Simulation summary

Task: estimate the PBE0-D3(BJ)//ωB97X-D3(BJ) result for the gas-phase ion-pair formation e⁻ + n-C5H12 → CH3CH2CH2CH2CH2⁺ (rearranged) + H⁻ + e⁻ (parent molecule: pentane) (remark: not checked against measurements).
Answer: thermodynamic threshold energy at 0 K 10.45 eV

Q: What does r²SCAN-D4//ωB97X-D3(BJ) give for ion-pair production in the gas phase (e + CF3SH → CF3⁺ + SH⁻ + e) (parent molecule: trifluoromethanethiol) (remark: not checked against measurements)?
A: The thermodynamic threshold energy at 0 K is 10.00 eV.

Q: What does ωB97M-V//ωB97X-D3(BJ) give for Cl atom elimination from TaHCl3 upon gas-phase electron capture to leave the TaHCl2⁻ anion (remark: not checked against measurements; a ground state's spin is unsure)?
A: The thermodynamic threshold energy at 0 K is 3.50 eV.

Task: estimate the B2GP-PLYP-D3(BJ)//ωB97X-D3(BJ) result for I atom elimination from GeFI3 upon gas-phase electron capture to leave the GeFI2⁻ anion (remark: not checked against measurements).
Answer: thermodynamic threshold energy at 0 K -1.27 eV

Q: What does B2GP-PLYP-D3(BJ)//ωB97X-D3(BJ) give for the gas-phase dissociative ionization e⁻ + InCl2Br → InCl2 + Br⁺ + 2 e⁻ (remark: not checked against measurements)?
A: The thermodynamic threshold energy at 0 K is 14.82 eV.

Q: What does B2GP-PLYP-D3(BJ)//ωB97X-D3(BJ) give for I⁻ formation from gaseous CH2ClI by electron-induced ion-pair dissociation, leaving CH2Cl⁺ (remark: not checked against measurements)?
A: The thermodynamic threshold energy at 0 K is 7.84 eV.

Task: estimate the r²SCAN-D4//ωB97X-D3(BJ) result for the electron-attachment-induced cleavage of vapor-phase SiF2Br2 into neutral SiF2Br and the atomic bromine anion (remark: not checked against measurements).
Answer: thermodynamic threshold energy at 0 K 0.68 eV

Q: What does ωB97M-V//ωB97X-D3(BJ) give for the gas-phase dissociative ionization e⁻ + ZrCl(NMe2)2 → Zr(NMe2)2 + Cl⁺ + 2 e⁻ (remark: not checked against measurements; a ground state's spin is unsure; spin-contaminated)?
A: The thermodynamic threshold energy at 0 K is 18.44 eV.

Task: estimate the PBE0-D3(BJ)//ωB97X-D3(BJ) result for the electron-attachment-induced cleavage of vapor-phase OsF2 into neutral OsF and the atomic fluorine anion (remark: not checked against measurements; includes a large, rough spin-orbit shift).
Answer: thermodynamic threshold energy at 0 K 2.01 eV

Task: estimate the r²SCAN-D4//ωB97X-D3(BJ) result for the gas-phase dissociative electron attachment e⁻ + SeMe(SMe) → Se(SMe)⁻ + CH3 (remark: not checked against measurements).
Answer: thermodynamic threshold energy at 0 K 0.34 eV

Q: What does PBE0-D3(BJ)//ωB97X-D3(BJ) give for the gas-phase dissociative ionization e⁻ + HfCp2(NH2)2 → HfCp2(NH2)⁺ + NH2 + 2 e⁻ (remark: not checked against measurements)?
A: The thermodynamic threshold energy at 0 K is 8.87 eV.

Task: estimate the B2GP-PLYP-D3(BJ)//ωB97X-D3(BJ) result for the gas-phase dissociative ionization e⁻ + SiMe2(SiMe3) → SiMe2 + SiMe3⁺ + 2 e⁻ (remark: not checked against measurements).
Answer: thermodynamic threshold energy at 0 K 8.58 eV